Simulation summary

Calculations on montebrasite (LiAlPO<sub>5</sub>H) (at a temperature of 300 K) with r²SCAN yield a 50% quantile of the κ<sub>L</sub>-weighted phonon frequency distribution of 101 1/cm and a 90% quantile of the κ<sub>L</sub>-weighted phonon frequency distribution of 235 1/cm.
Calculations on B2 RuTi (at a temperature of 600 K) with r²SCAN yield a 50% quantile of the κ<sub>L</sub>-weighted phonon frequency distribution of 166 1/cm and a 90% quantile of the κ<sub>L</sub>-weighted phonon frequency distribution of 261 1/cm.